Computed values

formula, space group, case, method, remark, result, measured
PbNb2O6, C2/c, -, r²SCAN, -, ρ 6.830 g/cm3; nearest-neighbor distance averaged over all atoms 1.922 Å; a-axis lattice constant 17.16 Å; unit cell dimension b 4.924 Å; length of lattice vector c 5.628 Å; lattice parameter β (conventional cell) 90.82 °, PbNb2O6 (phase not stated): density 6.6 g/cm³ (298 K)
Cr3Fe3Ga2, Pmmm, -, PBEsol, doubtful, formation energy from the elements 0.0 eV/atom, -
tetragonal CuSrO2, -, [001] axis strained uniaxially by +1.5%, HSE06, -, mean atomic volume 13 Å³/atom, -
MnIr, P4/mmm, +2.4% [110]/[001] shear strain, PBEsol, -, net magnetization 0.0 μB per atom, -
La2Pd2Tl, P4/mbm, -, MACE-MPA-0 (machine-learned potential), -, bulk modulus K 62 GPa, -
NiRh2Ru7, P3m1, -, HISS, -, mean atomic volume 13 Å³/atom, -
AlGa4In3N8, Pm, -, evGW0@r2SCAN, -, onset of the high-absorption region (α ≥ 10/μm) 3.282 eV; reflectance R at λ = 589 nm 19.59 %; refractive index at a wavelength of 589 nm 2.579; k at 589 nm 0.140; refractive index at a wavelength of 193 nm 2.538; k at 193 nm 1.044, -
CrTi3Se8, P-3m1, -, rev-vdW-DF2, -, mean atomic volume 21 Å³/atom, -